Simulation summary

HfTiN2 [P4/mmm] | MACE-MPA-0 (machine-learned potential) | formation energy per atom -1.78 eV/atom
tetragonal Al2 Nb1 Ni1 [No. 119] | DFT (PBEsol) | formation energy per atom -0.27 eV/atom
gallium(III) antimonide | SevenNet-0+D3(BJ) (machine-learned potential) | formation energy per atom -0.08 eV/atom; vs measured: formation enthalpy = -41.8 kJ/mol (298 K)
Ga2Al3As5 [Cm] | DFT (PBEsol) (remark: doubtful: it relaxed to a cell whose proportions differ from the given one's by over 8%) | formation energy per atom -0.38 eV/atom